| crystal | space group | method | remark | energy of mixing from YSc2In2N5 and YSc2Al2N5 in the Cm structure [meV/atom] |
|---|---|---|---|---|
| YSc2AlInN5 | Cm | B3PW91 | doubtful: it includes the strain energy of another functional's geometry | 19.15 |